Simulation summary

compound  symmetry  system  theory  remark  result
ruthenium aluminide  Pm-3m  randomly distributed substitutional Zr on Al sites, Al-site fraction 24%, overall site fraction 11.8/100  DFT (PBEsol)  -  density 8.43 g/cm³; volume change from the perfect crystal with as many sites (uncertain by 0.5 points or more) 6.9 %
the aqueous cleavage of the Si-H bond of Si(SiH3)2(OH)-H (a cluster model of silicon) by water (helped by H3PO4)  -  3 further explicit waters, etchant at 1 mol/L, associative path  ωB97M-V/SMD//B3LYP-D4  this method missed its lab check; the change with temperature is unreliable  Gibbs energy barrier at 80 °C (largest rise from the reactants or any minimum reached first) 119.2 kJ/mol; log10 of the Eyring rate per bond in s⁻¹ (80 °C, 1 mol/L of etchant) -4.8; Gibbs energy barrier at 160 °C (largest rise from the reactants or any minimum reached first) 136.1 kJ/mol; log10 of the Eyring rate per bond in s⁻¹ (160 °C, 1 mol/L of etchant) -3.5